DFT results

trigonal NpNaCsBr6 (P-31c) / r2SCAN+U / theoretical least direct gap: 2.19 eV / theoretical band gap with spin-orbit coupling: 2.02 eV
tetragonal ZnNa3H5 (I4/mcm) / r²SCAN / theoretical least direct gap: 4.48 eV
triclinic CoRb4Si2O7 (P-1) / HSE / theoretical least direct gap: 3.89 eV
monoclinic RbBeCmF6 (P2_1/m) / r²SCAN / theoretical least direct gap: 4.97 eV
Ba3Cr2WO9 (P63/mmc) / HSE / theoretical least direct gap: 3.37 eV / theoretical band gap with spin-orbit coupling: 3.21 eV
trigonal CaAg2Rb3F9 (P-3m1) / HSE / theoretical least direct gap: 0.76 eV
triclinic C12H14N4O3 (P-1) / HSE / theoretical least direct gap: 4.88 eV / theoretical band gap with spin-orbit coupling: 4.85 eV
monoclinic TaAm2YO6 (P2_1/c) / HSE / theoretical least direct gap: 1.71 eV
trigonal CoCdCaF6 (P-31c) / HSE / theoretical least direct gap: 4.40 eV
orthorhombic Sn2BaIF5 (Pmma) / HSE / theoretical least direct gap: 3.39 eV / theoretical band gap with spin-orbit coupling: 3.21 eV / theoretical least direct gap with spin-orbit coupling: 3.21 eV
monoclinic ScCsBr4 (C2/c) / HSE / theoretical least direct gap: 4.32 eV / theoretical band gap with spin-orbit coupling: 4.18 eV
YbAcS3 (Cmcm) / r²SCAN / theoretical least direct gap: 0.23 eV / theoretical band gap with spin-orbit coupling: 0.00 eV
orthorhombic IrGa2CoO8 (Cmmm) / HSE / theoretical least direct gap: 1.08 eV
orthorhombic dialuminium titanium pentaoxide (Cmc2_1) / HSE / theoretical least direct gap: 5.11 eV / theoretical band gap with spin-orbit coupling: 5.03 eV
orthorhombic ThSm2S5 (Pnma) / HSE (remark: 4f levels left out) / theoretical least direct gap: 2.30 eV / theoretical band gap with spin-orbit coupling: 2.21 eV / theoretical least direct gap with spin-orbit coupling: 2.21 eV
Ba3PbBr8 (I4/mmm) / HSE / theoretical least direct gap: 4.68 eV / theoretical band gap with spin-orbit coupling: 3.87 eV / theoretical least direct gap with spin-orbit coupling: 3.87 eV
CrVO4-type titanium(III) orthophosphate (Cmcm) / HSE / theoretical least direct gap: 3.42 eV
cubic Sc5AgS8 (F-43m) / GW (G₀W₀@r2SCAN) / theoretical least direct gap: 2.84 eV / quasiparticle weight at valence top: 0.75 / quasiparticle weight at conduction bottom: 0.75 / theoretical band gap with spin-orbit coupling: 2.84 eV / theoretical least direct gap with spin-orbit coupling: 2.84 eV
tetragonal BeZnSe2 (I-42d) / GW (G₀W₀@r2SCAN) / theoretical least direct gap: 4.08 eV / quasiparticle weight at valence top: 0.80 / quasiparticle weight at conduction bottom: 0.82 / theoretical band gap with spin-orbit coupling: 3.96 eV / theoretical least direct gap with spin-orbit coupling: 3.96 eV
orthorhombic CuLi2IBr2 (Cmc2_1) / HSE / theoretical least direct gap: 4.10 eV / theoretical band gap with spin-orbit coupling: 3.99 eV / theoretical least direct gap with spin-orbit coupling: 3.99 eV
orthorhombic C2H8N2S2Zn2 (Pbca) / HSE / theoretical least direct gap: 4.50 eV / theoretical band gap with spin-orbit coupling: 4.49 eV
monoclinic YCeLi2Te4 (P2/m) / HSE / theoretical least direct gap: 1.61 eV
monoclinic Re3CsS4Br2 (P2_1/c) / HSE / theoretical least direct gap: 2.76 eV / theoretical band gap with spin-orbit coupling: 2.52 eV / theoretical least direct gap with spin-orbit coupling: 2.66 eV
Gd2H2BrCl3 (P3m1) / HSE / theoretical least direct gap: 5.10 eV